Computed values

When an O atom (neighbours Ga at 1.80 Å (which has 4 O), Zn at 1.87 Å (4 O), In at 2.20 Å (6 O); 3.53 Å from the defect) at an O vacancy (charge 0; the missing O was bonded to 1 Ga and 2 Zn; nearest metals Zn at 1.8 Å, Zn at 2.4 Å, Ga at 3.5 Å, Zn at 3.6 Å and Zn at 3.6 Å) in amorphous-phase InGaZnO4 (1 eV broadening, energy scale calibrated to ZnO's measured peak) is calculated with r2SCAN with half a core hole (remark: such values missed their lab check; a learned potential made the glass; it may ionize in a larger cell; includes a lasting rearrangement of the glass), the O K-edge absorption threshold (taken at a cross-section of 0.25 Mb) is 531.91 eV, the O K-edge XAS centroid (528–548 eV) is 538.98 eV, the O K-edge XAS peak position (1st of 2 peaks) is 535.6 eV and the energy of the 2nd of 2 peaks in the O K-edge XANES is 538.7 eV.